With HISS + one-dimensional multiphonon theory with HSE06 coupling, we obtain for Si on Al's site in α-Al2O3 (space group R-3c) (net spin 1 μB at charge 0 and 0 μB at charge -1, in a metastable form at charge 0) (remark: it has rearranged away from the named sites; one charge is never the lowest (negative U); such values missed their lab check badly, and real capture can be far faster) a σ_n (direct multiphonon, 300 K, q = 0) of 3.5e-14 cm².
With HISS + one-dimensional multiphonon theory with HSE06 coupling, we obtain for Se on O's site in monoclinic ZrO2 (space group P21/c) (on the O site with 4 Zr neighbours at a mean 2.21 Å, net spin 0 μB at charge +4 and 1 μB at charge +3, in a metastable form at charge +3) (remark: it has rearranged away from the named sites; one charge is never the lowest (negative U); the carrier changes its orbital on the way; from an extrapolated curve; near or past the s-wave limit, so it only shows fast capture; such values missed their lab check badly, and real capture can be far faster) a σ_n (direct multiphonon, 300 K, q = +4) of 4.3e-14 cm².
With DD-r2SCAN + one-dimensional multiphonon theory with HSE06 coupling, we obtain for a defect pair of a nitrogen interstitial and a substitutional sulfur impurity at the carbon site in 4H-carborundum (at the h site of C, total magnetic moment 1 μ_B for q = 0 and 0 μ_B for q = -1, metastable configuration for q = 0) (remark: one charge is never the lowest (negative U); such values missed their lab check badly, and real capture can be far faster) a σ_n (direct multiphonon, 300 K, q = 0) of 1.8e-19 cm².
With r2SCAN + one-dimensional multiphonon theory with HSE06 coupling, we obtain for a defect pair of a substitutional carbon impurity at the silicon site and a substitutional aluminum impurity at the silicon site in β-trisilicon tetranitride (space group P6_3/m, #176) (net spin moment: 1 μB for charge 0, 0 μB for charge -1, metastable defect configuration for charge -1) (remark: from an extrapolated curve; other routes probably dominate; near or past the s-wave limit, so it only shows fast capture; such values missed their lab check badly, and real capture can be far faster) a direct nonradiative multiphonon hole capture cross section at T = 300 K, initial charge state -1 of 7.6e-14 cm².
Calculations on a defect pair of an oxygen self-interstitial and a hydrogen interstitial in β-gallia (spin magnetic moments of 1 and 0 μB in charge states +2 and +1, respectively) with HSE06 + one-dimensional multiphonon theory (remark: the pair isn't bound at some charges; the host also self-traps holes; from an extrapolated curve; other routes probably dominate; the repulsion is overstated; such values missed their lab check badly, and real capture can be far faster) yield a direct nonradiative multiphonon hole capture cross section at T = 300 K, initial charge state +1 of 6.1e-23 cm², a direct nonradiative multiphonon hole capture cross section at T = 150 K, initial charge state +1 of 1.1e-24 cm², a direct nonradiative multiphonon hole capture cross section at T = 450 K, initial charge state +1 of 4.5e-22 cm², a hole capture coefficient C_p at 300 K by direct multiphonon capture, initial charge state +1 of 3.7e-16 cm³/s and an activation energy of the hole capture cross section near 300 K for charge state +1 of 0.14 eV.
With r2SCAN + one-dimensional multiphonon theory with HSE06 coupling, we obtain for a defect pair of a hydrogen interstitial and a zinc vacancy defect in B4 zinc monoxide (spin magnetic moments of 1 and 0 μB in charge states 0 and -1, respectively) (remark: depends on the cell's size; such values missed their lab check badly, and real capture can be far faster) a σ_n (direct multiphonon, 300 K, q = 0) of 1e-20 cm².
Calculations on a substitutional tungsten impurity at the hafnium site in hafnium dioxide (HfO2) (space group Pca2_1, #29) (spin magnetic moments of 1 and 2 μB in charge states +1 and 0, respectively) with HISS + one-dimensional multiphonon theory with HSE06 coupling (remark: other routes probably dominate; such values missed their lab check badly, and real capture can be far faster) yield a σ_n (direct multiphonon, 300 K, q = +1) of 9.7e-23 cm².
Calculations on a defect pair of a hydrogen interstitial and a substitutional zinc impurity at the aluminum site in wurtzite aluminium nitride (spin magnetic moments of 1 and 0 μB in charge states -1 and -2, respectively) with DD-r2SCAN + one-dimensional multiphonon theory with HSE06 coupling (remark: one charge is never the lowest (negative U); the pair isn't bound at some charges; such values missed their lab check badly, and real capture can be far faster) yield a σ_n (direct multiphonon, 300 K, q = -1) of 6.8e-20 cm².
With DD-r2SCAN + one-dimensional multiphonon theory with HSE06 coupling, we obtain for Si on Ga's site next to a vacancy of In in InGaZnO4 (space group P2/m) (with its cations ordered, on the In site with 6 O neighbours at a mean 2.19 Å, net spin 1 μB at charge +1 and 2 μB at charge 0, in a metastable form at charge +1 and 0) (remark: the same atoms are lower as another defect; may be a broken-symmetry spin state; one charge is never the lowest (negative U); from an extrapolated curve; such values missed their lab check badly, and real capture can be far faster) a direct nonradiative multiphonon hole capture cross section at T = 300 K, initial charge state 0 of 1.1e-14 cm².
With DD-r2SCAN + one-dimensional multiphonon theory with HSE06 coupling, we obtain for Al on Hf's site in HfZrO4 (space group Pc) (net spin 2 μB at charge +1 and 1 μB at charge 0) (remark: the same atoms are lower as another defect; the host also self-traps holes; from an extrapolated curve; such values missed their lab check badly, and real capture can be far faster) a direct nonradiative multiphonon hole capture cross section at T = 300 K, initial charge state 0 of 3.9e-15 cm².
Calculations on a defect pair of a chlorine interstitial and substitutional tin in c-elemental silicon (spin magnetic moments of 0 and 1 μB in charge states +1 and 0, respectively) with HSE06 + one-dimensional multiphonon theory (remark: the pair isn't bound at some charges; depends on the cell's size; from an extrapolated curve; near or past the s-wave limit, so it only shows fast capture; such values missed their lab check badly, and real capture can be far faster) yield a σ_n (direct multiphonon, 300 K, q = +1) of 1.9e-12 cm², a σ_n (direct multiphonon, 150 K, q = +1) of 3.9e-12 cm², a σ_n (direct multiphonon, 450 K, q = +1) of 1.2e-12 cm², a nonradiative electron capture coefficient at 300 K, direct multiphonon emission, for a center initially in charge state +1 of 4e-05 cm³/s and a thermal activation energy of σ_n near 300 K, electron capture at q = +1 of -0.03 eV.